With HSE06, we obtain for Pd_{Ge} in triclinic ordered GeSe₀.₂₅S₀.₇₅ (P1̄, No. 2) (ordered alloy, Wyckoff site 2i with 2 S and 1 Se neighbors at an average distance of 2.48 Å, chemical potentials of the pure elements) (remark: a hybrid suits this metal reservoir poorly; not checked against measurements) a formation energy with Fermi level in mid gap of 0.11 eV, a most stable charge with Fermi level in mid gap of -1 e, a formation energy with Fermi level at valence band top (charge 0) of 0.25 eV, a formation energy with Fermi level at valence band top (charge -1) of 0.93 eV and a formation energy with Fermi level at valence band top (charge -2) of 1.88 eV.
Calculations on Clᵢ in ferroelectric NbLiO₃ (Δμi = 0 for all elements, relative to the elemental phases) with HSE06 (remark: a lower state may be missing; the guest may have taken a host atom's site; not checked against measurements) yield a formation energy with Fermi level in mid gap of 3.84 eV, a most stable charge with Fermi level in mid gap of 1 e, a formation energy with Fermi level at valence band top (charge +3) of -2.79 eV and a formation energy with Fermi level at valence band top (charge +1) of 1.27 eV.
With r2SCAN with HSE06 band edges, we obtain for S on O's site in PbZrO3 (Pbam) (on the 4f site with 2 Zr neighbours at a mean 2.05 Å, with the pure elements as reservoirs) (remark: a lower state may be missing; not checked against measurements) a formation energy with Fermi level in mid gap of 3.22 eV and a most stable charge with Fermi level in mid gap of 0.00 e.
Calculations on Cu_{Mg} in cubic ordered Mg₀.₇₅Cd₀.₂₅Te (P4̄3m, No. 215) (chemically ordered alloy, elemental reservoirs (Δμi = 0 for all species)) with rev-vdW-DF2 with HSE06 band edges (remark: not checked against measurements) yield a formation energy with Fermi level in mid gap of 2.11 eV and a most stable charge with Fermi level in mid gap of -1 e.
With r2SCAN with HSE06 band edges, we obtain for Se_{O} in tetragonal HfSiO₄ (I4₁/amd, No. 141) (Δμi = 0 for all elements, relative to the elemental phases) (remark: not checked against measurements) a formation energy with Fermi level in mid gap of 7.46 eV and a most stable charge with Fermi level in mid gap of 0.00 e.
With HSE06, we obtain for vanadium on the indium site in InSb-I (Δμi = 0 for all elements, relative to the elemental phases) (remark: an unsure finite-size correction; a hybrid suits this metal reservoir poorly; not checked against measurements) a formation energy with Fermi level in mid gap of 0.54 eV, a most stable charge with Fermi level in mid gap of 0.00 e and a formation energy with Fermi level at valence band top (charge 0) of 0.54 eV.
With rev-vdW-DF2 with HSE06 band edges, we obtain for Ta_{Bi} in alpha-Bi₂Te₃ (Δμi = 0 for all elements, relative to the elemental phases) (remark: not checked against measurements) a formation energy with Fermi level in mid gap of 0.78 eV and a most stable charge with Fermi level in mid gap of 2 e.
With r2SCAN+rVV10 with HSE06 band edges, we obtain for Se_{Te} in zincblende CdTe (F4̄3m, No. 216) (Δμi = 0 for all elements, relative to the elemental phases) (remark: not checked against measurements) a formation energy with Fermi level in mid gap of -0.33 eV and a most stable charge with Fermi level in mid gap of 0.00 e.
With HSE06, we obtain for vanadium on the gallium site in monoclinic ordered Ga₀.₁₂₅Al₀.₈₇₅N (Cm, No. 8) (chemically ordered alloy, elemental reservoirs (Δμi = 0 for all species)) (remark: a hybrid suits this metal reservoir poorly; not checked against measurements) a formation energy with Fermi level in mid gap of -0.58 eV, a most stable charge with Fermi level in mid gap of 0.00 e, a formation energy with Fermi level at valence band top (charge +2) of -4.10 eV, a formation energy with Fermi level at valence band top (charge +1) of -2.83 eV, a formation energy with Fermi level at valence band top (charge 0) of -0.58 eV and a formation energy with Fermi level at valence band top (charge -1) of 4.05 eV.
Calculations on P_{O} in wurtzite ZnO (P6₃mc, No. 186) (Δμi = 0 for all elements, relative to the elemental phases) with rev-vdW-DF2 with HSE06 band edges (remark: an unsure finite-size correction; not checked against measurements) yield a formation energy with Fermi level in mid gap of 4.42 eV and a most stable charge with Fermi level in mid gap of 3 e.
Calculations on Rh_{Bi} in monoclinic BiSbTe₃ (P2/m, No. 10) (chemically ordered alloy, elemental reservoirs (Δμi = 0 for all species)) with r2SCAN+rVV10 with HSE06 band edges (remark: an unsure finite-size correction; not checked against measurements) yield a formation energy with Fermi level in mid gap of 0.27 eV and a most stable charge with Fermi level in mid gap of 0.00 e.
Calculations on Gd_{Sr} in Aurivillius-phase Ta₂Bi₂SrO₉ (Cmc2₁, No. 36) (Δμi = 0 for all elements, relative to the elemental phases) with r2SCAN with HSE06 band edges (remark: the guest's 4f shell is frozen; not checked against measurements) yield a formation energy with Fermi level in mid gap of -2.12 eV and a most stable charge with Fermi level in mid gap of 1 e.
Calculations on P_{As} in cubic ordered In₀.₂₅Al₀.₇₅As (P4̄3m, No. 215) (chemically ordered alloy, elemental reservoirs (Δμi = 0 for all species)) with rev-vdW-DF2 with HSE06 band edges (remark: not checked against measurements) yield a formation energy with Fermi level in mid gap of -0.19 eV and a most stable charge with Fermi level in mid gap of 0.00 e.
Calculations on Ce_{Al} in monoclinic Al₃YN₄ (Cm, No. 8) (ordered alloy, Wyckoff position 2a, coordinated by 4 N at an average distance of 1.96 Å, chemical potentials referenced to the elemental phases) with r2SCAN with HSE06 band edges (remark: not converged with the cell's size; not checked against measurements) yield a formation energy with Fermi level in mid gap of 0.42 eV and a most stable charge with Fermi level in mid gap of 1 e.
Calculations on O on Se's site in Zn4SeS3 (P-43m) (an ordered alloy, with the pure elements as reservoirs) with r2SCAN with HSE06 band edges (remark: not checked against measurements) yield a formation energy with Fermi level in mid gap of -0.85 eV and a most stable charge with Fermi level in mid gap of 0.00 e.
With r2SCAN with HSE06 band edges, we obtain for Ba on Al's site in YAG (Y3Al5O12) (Ia-3d) (on the 24d site with 4 O neighbours at a mean 1.77 Å, with the pure elements as reservoirs) (remark: a lower state may be missing; not converged with the cell's size; not checked against measurements) a formation energy with Fermi level in mid gap of 6.50 eV and a most stable charge with Fermi level in mid gap of -1 e.
Calculations on Al_{Zn} in orthorhombic ordered Mg₀.₅Zn₀.₅O (Pmc2₁, No. 26) (chemically ordered alloy, elemental reservoirs (Δμi = 0 for all species)) with rev-vdW-DF2 with HSE06 band edges (remark: not checked against measurements) yield a formation energy with Fermi level in mid gap of -4.45 eV and a most stable charge with Fermi level in mid gap of 1 e.
Calculations on W_{Ge} in argutite (GeO₂) (Δμi = 0 for all elements, relative to the elemental phases) with HSE06 (remark: a hybrid suits this metal reservoir poorly; not checked against measurements) yield a formation energy with Fermi level in mid gap of -0.93 eV, a most stable charge with Fermi level in mid gap of 1 e, a formation energy with Fermi level at valence band top (charge +2) of -4.38 eV and a formation energy with Fermi level at valence band top (charge +1) of -2.82 eV.
Calculations on Pb_{Ga} in cubic ordered Ga₀.₂₅Al₀.₇₅P (P4̄3m, No. 215) (chemically ordered alloy, elemental reservoirs (Δμi = 0 for all species)) with HSE06 (remark: not checked against measurements) yield a formation energy with Fermi level in mid gap of 1.92 eV, a most stable charge with Fermi level in mid gap of 1 e, a formation energy with Fermi level at valence band top (charge +1) of 0.77 eV, a formation energy with Fermi level at valence band top (charge 0) of 2.53 eV and a formation energy with Fermi level at valence band top (charge -1) of 4.66 eV.
With r2SCAN with HSE06 band edges, we obtain for interstitial Ag in cubic La2O3 (Ia-3) (with the pure elements as reservoirs) (remark: a lower state may be missing; not checked against measurements) a formation energy with Fermi level in mid gap of 2.32 eV and a most stable charge with Fermi level in mid gap of 1 e.
Calculations on Cᵢ in cubic ordered Mg₀.₂₅Zn₀.₇₅Se (P4̄3m, No. 215) (chemically ordered alloy, elemental reservoirs (Δμi = 0 for all species)) with rev-vdW-DF2 with HSE06 band edges (remark: a lower state may be missing; not checked against measurements) yield a formation energy with Fermi level in mid gap of 5.36 eV and a most stable charge with Fermi level in mid gap of 1 e.
Calculations on Nb_{Mg} in tetragonal ordered Mg₀.₅Zn₀.₅Se (P4̄m2, No. 115) (chemically ordered alloy, elemental reservoirs (Δμi = 0 for all species)) with rev-vdW-DF2 with HSE06 band edges (remark: not checked against measurements) yield a formation energy with Fermi level in mid gap of 2.96 eV and a most stable charge with Fermi level in mid gap of 1 e.
Calculations on Sc_{Sb} in rhombohedral Sb₂Te₃ (R3̄m, No. 166) (Δμi = 0 for all elements, relative to the elemental phases) with HSE06 (remark: an unsure finite-size correction; a hybrid suits this metal reservoir poorly; not checked against measurements) yield a formation energy with Fermi level in mid gap of -3.31 eV, a most stable charge with Fermi level in mid gap of 0.00 e and a formation energy with Fermi level at valence band top (charge 0) of -3.31 eV.
Calculations on K_{Nb} in ζ-Nb₂O₅ (Δμi = 0 for all elements, relative to the elemental phases) with rev-vdW-DF2 with HSE06 band edges (remark: not converged with the cell's size; not checked against measurements) yield a formation energy with Fermi level in mid gap of 9.28 eV and a most stable charge with Fermi level in mid gap of -2 e.
Calculations on Ni_{Ti} in tetragonal perovskite TiPbO₃ (Δμi = 0 for all elements, relative to the elemental phases) with r2SCAN with HSE06 band edges (remark: not checked against measurements) yield a formation energy with Fermi level in mid gap of 6.72 eV and a most stable charge with Fermi level in mid gap of -2 e.
With r2SCAN+rVV10 with HSE06 band edges, we obtain for vanadium (V, which isn't a vacancy) on Al's site in GaAlSb2 (P-4m2) (an ordered alloy, with the pure elements as reservoirs) (remark: not checked against measurements) a formation energy with Fermi level in mid gap of 1.28 eV and a most stable charge with Fermi level in mid gap of 0.00 e.
Calculations on Ptᵢ in rhombohedral TiZrPb₂O₆ (R3m, No. 160) (Δμi = 0 for all elements, relative to the elemental phases) with HSE06 (remark: a lower state may be missing; a hybrid suits this metal reservoir poorly; not checked against measurements) yield a formation energy with Fermi level in mid gap of 2.42 eV, a most stable charge with Fermi level in mid gap of 2 e, a formation energy with Fermi level at valence band top (charge +4) of -3.74 eV, a formation energy with Fermi level at valence band top (charge +3) of -2.63 eV and a formation energy with Fermi level at valence band top (charge +2) of -1.49 eV.
Calculations on Co_{Zn} in cubic ordered Mg₀.₁₂₅Zn₀.₈₇₅Se (F4̄3m, No. 216) (at the 4b lattice site of an ordered alloy, with 4 selenium neighbours averaging 2.47 Å from the site, atoms exchanged with the pure elemental phases) with r2SCAN with HSE06 band edges (remark: not checked against measurements) yield a formation energy with Fermi level in mid gap of 1.12 eV and a most stable charge with Fermi level in mid gap of 0.00 e.
Calculations on Zn on In's site in InAl3P4 (P-43m) (an ordered alloy, with the pure elements as reservoirs) with HSE06 (remark: not checked against measurements) yield a formation energy with Fermi level in mid gap of 0.23 eV, a most stable charge with Fermi level in mid gap of -1 e, a formation energy with Fermi level at valence band top (charge 0) of 1.14 eV and a formation energy with Fermi level at valence band top (charge -1) of 1.43 eV.
With r2SCAN with HSE06 band edges, we obtain for Rh_{Ga} in cubic ordered Ga₀.₈₇₅Al₀.₁₂₅As (F4̄3m, No. 216) (ordered alloy, Wyckoff position 4a, coordinated by 4 As at an average distance of 2.46 Å, chemical potentials referenced to the elemental phases) (remark: not checked against measurements) a formation energy with Fermi level in mid gap of 2.00 eV and a most stable charge with Fermi level in mid gap of 0.00 e.
Calculations on Ir_{B} in c-BN (Δμi = 0 for all elements, relative to the elemental phases) with rev-vdW-DF2 with HSE06 band edges (remark: not converged with the cell's size; not checked against measurements) yield a formation energy with Fermi level in mid gap of 13.07 eV and a most stable charge with Fermi level in mid gap of 0.00 e.
With rev-vdW-DF2 with HSE06 band edges, we obtain for Bi on Ta's site in Ta3N5 (Cmcm) (on the 4c site with 6 N neighbours at a mean 2.08 Å, with the pure elements as reservoirs) (remark: not checked against measurements) a formation energy with Fermi level in mid gap of 7.24 eV and a most stable charge with Fermi level in mid gap of 0.00 e.